Simulation summary

Q: What does rev-vdW-DF2//r²SCAN+rVV10 give for the reaction SiH2Cl* → SiH2* + Cl* (further dissociation; following SiH2Cl2 → SiH2Cl* + Cl*; the grafted Si is bonded to two Ir of the surface) on unpassivated Ir(111) surface (lateral cell area of 1.02 nm²) (remark: not checked against measurements; a ligand had already left the adsorbed group, unlike in the equation; the starting fragment isn't quite the equation's)?
A: The E_rxn is 0.06 eV and the E_rxn to the product, at the best site located is -0.06 eV.

Q: What does r²SCAN+rVV10//rev-vdW-DF2 give for the reaction Al(C2H5)2F* → Al(C2H5)2* + F* on Al-terminated Al3Ta(110) (remark: this method puts whole depositions too far uphill)?
A: The ΔE_rxn (species adsorbed separately) is 0.81 eV.

Q: What does HSE06-D3(BJ)//r²SCAN+rVV10 give for the reaction [C4H9S]* + HfCl4 → Cl* + [C4H9S]HfCl3 at a full inhibitor layer of butanethiol (bound by BuSH + OH* → C4H9S* + H2O; 3.0 per nm²) on hydroxylated monoclinic ZrO2(-111), with 4.5 bridging OH per nm² (1.33 nm² cell) (remark: not checked against measurements)?
A: The energy of the separated products relative to the separated reactants is 0.90 eV.

Q: What does r²SCAN+rVV10//rev-vdW-DF2 give for CCC* dissociation into C2* and C* on Ru(10-15) (remark: not checked against measurements)?
A: The ΔE_rxn (species adsorbed separately) is -1.08 eV.

Task: estimate the r²SCAN+rVV10//rev-vdW-DF2 result for cyclo[CCHCHCHCH]* → CHCHCHCHC* on the Al/Ni-terminated (110) surface of NiAl (remark: not checked against measurements).
Answer: ΔE_rxn (species adsorbed separately) 0.12 eV

Task: estimate the optB88-vdW//r²SCAN+rVV10 result for the reaction GaMe3 → GaMe2* + Me* (GaMe3 = trimethylgallium) at a full inhibitor layer of (dimethylamino)trimethylsilane (bound by SiMe3(NMe2) → SiC5H14N* + ½ H2; 2.0 per nm²) on bare Mo(110) (1.54 nm² cell) (remark: not checked against measurements; the inhibitors move aside, over an unknown barrier).
Answer: adsorbed-product state energy with respect to the isolated reactants -1.62 eV

Q: What does r²SCAN+rVV10//rev-vdW-DF2 give for the reaction SiH2I2* → SiH2I* + I* on Si-terminated PtSi(011) (axes b < a < c) precovered with 3.8 CH2CHCH2 per nm² (lateral cell area: 1.58 nm²) (remark: not checked against measurements)?
A: The ΔE_rxn (species adsorbed separately) is -0.81 eV.

Task: estimate the HSE06-D3(BJ)//r²SCAN+rVV10 with a ωB97M-V cluster correction result for the reaction H(g) + H* → H2(g) (abstraction by a radical) at a surface Si atom on Si0.5Ge0.5(001) 2×1, H-covered, strained to Si, −2.0% (lateral cell area of 2.36 nm²) (remark: not checked against measurements; one random arrangement of the alloy).
Answer: overall reaction energy, from separated reactants to separated products -1.03 eV, energy of the adsorbed products relative to the separated reactants, before desorption -1.07 eV and desorption energy of the gaseous product 0.03 eV

Task: estimate the optB88-vdW//rev-vdW-DF2 result for SiH3OC(CH3)(CHC(CH3)(O))* → acac* + SiH3* on Co(0001) (acac: acetylacetonate) (remark: not checked against measurements; a lower, chelated state may have been missed).
Answer: ΔE_rxn (species adsorbed separately) -1.52 eV

Q: What does HSE06-D3(BJ)//r²SCAN+rVV10 give for the reaction Mo(CO)3(cht·H)* + H2 → Mo(CO)2(cht·H)(H2)* + CO on amorphous SiO2 with 4.1 OH per nm², carrying the product of O-H* + Mo(cht)(CO)3 → O-Mo(CO)3(cht·H)* (slab cell with a surface area of 1.45 nm²) (remark: not checked against measurements; one patch of a glass that a learned potential made; the slab has a lower form)?
A: The energy of the separated products relative to the separated reactants is 0.93 eV.

Task: estimate the rev-vdW-DF2//r²SCAN+rVV10 result for the reaction Ta(NMe2)5 → Ta(NMe2)4* + NMe2* (Ta(NMe2)5 = pentakis(dimethylamido)tantalum) at a full inhibitor layer of acetic acid (bound by AcOH → C2H3O2* + ½ H2; 6.7 per nm²), less one molecule per cell, on bare Cu(111) slab (slab cell with a surface area of 1.48 nm²) (remark: not checked against measurements; a surface atom is drawn up, over an unknown barrier; the inhibitors move aside, over an unknown barrier).
Answer: adsorbed-product state energy with respect to the isolated reactants 2.18 eV

Task: estimate the r²SCAN+rVV10//rev-vdW-DF2 result for the reaction of Ti(N(CH3)2)2Cl2* with Al(CH3)3* to give Ti(N(CH3)2)2Cl* and Al(CH3)3Cl* on Al-terminated γ-TiAl(110) (remark: this method puts whole depositions too far uphill; the slab's lower magnetic state isn't used).
Answer: ΔE_rxn (species adsorbed separately) 0.60 eV

Q: What does RPBE//rev-vdW-DF2 give for RuCl2(CO)2* → RuCl(CO)2* + Cl* on the Al-terminated RuAl(100) surface (remark: this method puts whole depositions too far uphill)?
A: The ΔE_rxn (species adsorbed separately) is -1.09 eV.

Q: What does r²SCAN+rVV10 give for the reaction B-N + HF → B-F + H-N of one molecule with one B-N bond in a-BN with sp² hybridization (search over bonds of this kind, lowest result) (remark: this method missed its lab check on reaction energies; the glass is a bond-switching model)?
A: The energy change on reaction, starting from the free gas and the gas-free glass (negative when favoured) is -3.80 eV.

Task: estimate the r²SCAN+rVV10 result for the reaction Al-O + NH3 → Al-NH2 + H-O of one molecule with one Al-O bond in Al2O3 glass (at a typical 1.82 Å bond making Al–O–Al angles of 118° and 132°, target Al bonded to 5 O, leaving O to 3 Al) (remark: this method missed its lab check on reaction energies; a learned potential made the glass; other bonds change too; the search is unsure in glasses with a metal; the attacked bond doesn't fully break).
Answer: energy change on reaction, starting from the free gas and the gas-free glass (negative when favoured) 1.73 eV

Task: estimate the HSE06-D3(BJ)//r²SCAN+rVV10 result for the reaction SiH2CH3* + H* → SiH2* + CH4(g) (elimination from an adsorbed fragment; the group's CH3 leaves with the other site's H) at neighbouring atoms of two dimers in one row (Si-SiH2CH3 and Si-H) on otherwise H-covered Si(001)-2×1 (2.36 nm² cell) (remark: not checked against measurements).
Answer: reaction energy to the separated products at the best site found 1.02 eV

Q: What does r²SCAN+rVV10//rev-vdW-DF2 give for the dissociation of adsorbed CH3CH2OH into adsorbed CH2CH2OH and H on Rh(111) (remark: not checked against measurements; the slab's lower magnetic state isn't used)?
A: The ΔE_rxn (species adsorbed separately) is -0.15 eV.

Q: What does r²SCAN+rVV10//rev-vdW-DF2 give for the reaction W(Cp)* + O* → W(cyclo[CCHCHCHCH])* + OH* on W(110) (remark: this method puts whole depositions too far uphill)?
A: The ΔE_rxn (species adsorbed separately) is 0.92 eV.

Task: estimate the rev-vdW-DF2 result for the reaction CH2C(CH)NH2* → CH2C(C)NH2* + H* on Mo/N-terminated β-Mo2N(001) (remark: not checked against measurements; the program warned about an electronic state).
Answer: ΔE_rxn (species adsorbed separately) -0.06 eV

Q: What does optB88-vdW//rev-vdW-DF2 give for the reaction NiCl2* + SiH3* → NiCl* + SiH3Cl* on Ni/Si-terminated NiSi(111) (remark: this method puts whole depositions too far uphill)?
A: The ΔE_rxn (species adsorbed separately) is 0.54 eV.

Q: What does optB88-vdW//rev-vdW-DF2 give for the surface reaction SiClN(C(CH3)(NCH3))(CH3)(ads) → Me-amd(ads) + SiCl(ads) on δ-Ni2Si(100) (Ni termination, b < a < c) (Me-amd: N,N'-dimethylacetamidinate) (remark: not checked against measurements)?
A: The ΔE_rxn (species adsorbed separately) is 0.28 eV.

Q: What does rev-vdW-DF2 on r²SCAN+rVV10 geometries give for the reaction Zr-O + HF → Zr-F + H-O of one molecule with one Zr-O bond in Zr2Al2O7 glass (for cleavage of one 2.22 Å bond chosen for its low final-state energy, with attack on Zr bound to 7 O and the leaving O bridging 3 Zr at 87° and 104° to the cleaved bond) (remark: the same calculation in r2SCAN+rVV10 missed its lab check on reaction energies; a learned potential made the glass; other bonds change too; the search is unsure in glasses with a metal; the molecule splits at another bond first)?
A: The energy change on reaction, starting from the free gas and the gas-free glass (negative when favoured) is -1.24 eV.

Task: estimate the rev-vdW-DF2 result for the reaction SiH2N(CH3)2* → N(CH3)2* + SiH2* on Si-terminated MnP-type RhSi(011) (axes b < a < c) (remark: not checked against measurements).
Answer: ΔE_rxn (species adsorbed separately) 0.59 eV

Task: estimate the rev-vdW-DF2//r²SCAN+rVV10 result for the reaction P (adatom) + As (top layer) → P (top layer) + As (adatom) (an adatom's exchange into the top layer) on AlAs(110) clean surface (lateral cell area of 1.36 nm²) (remark: not checked against measurements).
Answer: E_rxn -0.16 eV and E_rxn to the product, at the best site located -0.24 eV

Q: What does rev-vdW-DF2//r²SCAN+rVV10 give for the reaction Mo(PhEt)* + H2 → Mo(H2)* + PhEt (with further changes of bonds, with the co-reactant's H-H bond parted) on amorphous Si3N4 with 4.3 NH2 and 4.3 NH per nm², carrying the product of Mo(PhEt)2 → Mo(PhEt)* + PhEt (1.16 nm² cell) (remark: not checked against measurements; its edge-sharing tetrahedra may be unusually reactive; one patch of a glass that a learned potential made; other bonds change too; the precursor's own reaction is doubtful; the slab has a lower form)?
A: The adsorbed-product state energy with respect to the isolated reactants is 0.29 eV, the energy of the separated products relative to the separated reactants is 0.80 eV and the desorption energy of the gaseous by-product is 0.51 eV.

Q: What does r²SCAN+rVV10//rev-vdW-DF2 give for AlCl2I* → AlCl2* + I* on the Al-terminated Al3Ti(110) surface (remark: this method puts whole depositions too far uphill)?
A: The ΔE_rxn (species adsorbed separately) is 0.06 eV.

Task: estimate the r²SCAN+rVV10//rev-vdW-DF2 result for the reaction NiCl2* + SiH3* → NiCl* + SiH3Cl* on Si-terminated NiSi2(111) (remark: this method puts whole depositions too far uphill).
Answer: ΔE_rxn (species adsorbed separately) -0.05 eV

Task: estimate the optB88-vdW//rev-vdW-DF2 result for the reaction H2O* + Cl* → HCl* + OH* on Si-terminated C49-TiSi2(021) (axes a < c < b) (remark: not checked against measurements).
Answer: ΔE_rxn (species adsorbed separately) 0.26 eV

Q: What does rev-vdW-DF2 give for the reaction NH2NH* → NH2N* + H* on N/Ti-terminated TiN(100) (remark: not checked against measurements)?
A: The ΔE_rxn (species adsorbed separately) is 1.18 eV.

Task: estimate the optB88-vdW//rev-vdW-DF2 result for the reaction SiHCl3* → SiCl3* + H* on Si-terminated tetragonal WSi2(112) (remark: not checked against measurements).
Answer: ΔE_rxn (species adsorbed separately) -1.28 eV

Task: estimate the PBE0-D3(BJ) on r²SCAN+rVV10 geometries result for the reaction Si-N + H2 → Si-H + H-N of one molecule with one Si-N bond in a-SiN:H with 20 at.% H (Si44N62H26 model) (attack on the Si of an SiN4 unit at one 1.75 Å bond chosen for a low saddle point, leaving N shared by 3 Si at 116° and 133° to that bond) (remark: the same calculation in r2SCAN+rVV10 missed its lab check on reaction energies; the glass is a bond-switching model; the attacked bond doesn't fully break).
Answer: energy change on reaction, starting from the free gas and the gas-free glass (negative when favoured) -0.56 eV

Task: estimate the RPBE//rev-vdW-DF2 result for the reaction CH3O* → CH3* + O* on Si-terminated ZrSi2(021) (axes c < a < b) (remark: not checked against measurements).
Answer: ΔE_rxn (species adsorbed separately) -1.23 eV